DFT results

AlBCu2S4 (space group I-4) by r2SCAN meta-GGA -> formation energy from the elements -0.7 eV atom⁻¹
F8Li2NpSr (space group C2) by r2SCAN meta-GGA -> formation energy from the elements -3.8 eV atom⁻¹
Li3Cr4O8 (space group R-3m) by r²SCAN+U -> formation energy from the elements -2.3 eV atom⁻¹
B5CaNaO9 (space group P21/c) by r2SCAN meta-GGA -> formation energy from the elements -2.7 eV atom⁻¹
IrPd4Pt15 (space group P4/mmm) by r2SCAN meta-GGA -> formation energy from the elements 0.0 eV atom⁻¹
PtSi64 (space group P-43m) by r2SCAN meta-GGA -> formation energy from the elements 0.0 eV atom⁻¹
CaO3Pd (space group Cmcm) by r2SCAN meta-GGA -> formation energy from the elements -1.7 eV atom⁻¹
Br8Hg2KV (space group P-1) by r²SCAN+rVV10 -> formation energy from the elements -1.0 eV atom⁻¹
CHCl3 (space group Pnma) by r²SCAN+rVV10 -> formation energy from the elements -0.4 eV atom⁻¹
AcCsF6Zn (space group Imma) by r2SCAN meta-GGA -> formation energy from the elements -3.5 eV atom⁻¹
Ag2ScSi2 (space group I4/mmm) by r2SCAN meta-GGA -> formation energy from the elements -0.2 eV atom⁻¹
BiIn4Sn5 (space group P4/mmm) by r2SCAN meta-GGA -> formation energy from the elements 0.1 eV atom⁻¹
Cu6InGe (space group Pmm2) by r2SCAN meta-GGA -> formation energy from the elements 0.0 eV atom⁻¹
CaCu6Ga2 (space group P4/mmm) by r2SCAN meta-GGA -> formation energy from the elements -0.2 eV atom⁻¹
CePdSn (space group P-62m) by r2SCAN meta-GGA -> formation energy from the elements -0.9 eV atom⁻¹
BaIn2LaMg2 (space group P-3m1) by r2SCAN meta-GGA -> formation energy from the elements -0.5 eV atom⁻¹
FrMn4O8 (space group C2/m) by r²SCAN+U -> formation energy from the elements -1.9 eV atom⁻¹
C7H5F2NO2 (space group P212121) by r²SCAN+rVV10 -> formation energy from the elements -0.4 eV atom⁻¹
Se2Te (space group C2) by r²SCAN+rVV10 -> formation energy from the elements 0.0 eV atom⁻¹
MnSiTb (space group Pnma) by r2SCAN meta-GGA -> formation energy from the elements -0.7 eV atom⁻¹
AsCaFNa2 (space group P4/mmm) by r2SCAN meta-GGA -> formation energy from the elements -1.8 eV atom⁻¹
NaCuSnO3 (space group Pnma) by r2SCAN meta-GGA -> formation energy from the elements -1.5 eV atom⁻¹
Ca3Cu6Zn2 (space group Im-3m) by r2SCAN meta-GGA -> formation energy from the elements -0.1 eV atom⁻¹
C2K2O6Pt (space group C2/m) by r2SCAN meta-GGA -> formation energy from the elements -1.5 eV atom⁻¹
Fe6La2Si6Sr (space group I4/mmm) by r2SCAN meta-GGA -> formation energy from the elements -0.4 eV atom⁻¹
C2H7I3N2O2 (space group P21/c) by r²SCAN+rVV10 -> formation energy from the elements -0.5 eV atom⁻¹
TiNb2AuN (space group P4/mmm) by r2SCAN meta-GGA -> formation energy from the elements -0.8 eV atom⁻¹
Nd2(C3H2O6)3·6H2O (space group R32) by r²SCAN+rVV10 -> formation energy from the elements -1.4 eV atom⁻¹
In8MgSr2 (space group P4/mmm) by r2SCAN meta-GGA -> formation energy from the elements -0.3 eV atom⁻¹
AlSe5SnSr2 (space group Cmc21) by r²SCAN+rVV10 -> formation energy from the elements -1.5 eV atom⁻¹
K3O6Rb2Te (space group C2/m) by r2SCAN meta-GGA -> formation energy from the elements -1.4 eV atom⁻¹
C2H8Br3CuNO (space group P-1) by r²SCAN+rVV10 -> formation energy from the elements -0.5 eV atom⁻¹